Within PET-OMat-S+D3(BJ) (machine-learned potential), ZrS2 (P-3m1, #164) ((0001) biaxial strain, ε = -1.5%) is found to have a mean atomic volume of 21.3 Å3/atom. Na2Cu2MoO6 (C2, #5) was studied in GGA-PBEsol (remark: doubtful), where its CBM effective mass equals 5.36 m_0. beta-LiAl (Fd-3m, #227) was studied in SCAN (remark: doubtful; without LO-TO splitting), where its highest Γ-point phonon frequency equals 305 1/cm. V4CN3 (Pm-3m, #221) was studied in GGA-PBEsol, where its mean atomic volume equals 8.5 Å3/atom. Within GGA-PBEsol, C40 VSi2 (P6222) is found to have an E_f of -0.58 eV per atom. In the lab, it shows a formation enthalpy of -125.52 kJ/mol (298 K). WMoO6 (P4cc, #103) was studied in PBE0@PBE, where its calculated Eg^dir equals 3.087 eV. Ca2WCrO6 (P21/c) was studied in r²SCAN, where its highest spin moment of any atom equals 3.020 μ_B. L12 MnPt3 (external pressure of 6 GPa) was studied in GGA-PBE, where its magnetic moment per atom equals 1.06 μ_B/atom. Measurements on MnPt3 (Cu3Au type, Pm-3m) at ambient pressure find a saturation moment per atom of 1.03 μB (77 K). Sn3GeS8 (P2/m) was studied in DFT-LDA, where its hole effective mass (harmonic mean over directions) equals 0.382 m_0. Bi3V3N8 (Pm, #6) (uniaxial [100] strain of -2.4%) was studied in GGA-PBE, where its CBM effective mass equals 0.65 m_0. Ga7P4As2Sb (R3m, #160) was studied in GGA-PBE, where its mean atomic volume equals 22.9 Å3/atom. TiWNi4 (C2/m, #12) ((010) biaxial strain, ε = -2%) was studied in GGA-PBE, where its longest W bond length in the first coordination shell equals 2.829 Å and its strain perpendicular to the (010) plane equals 2.941 %.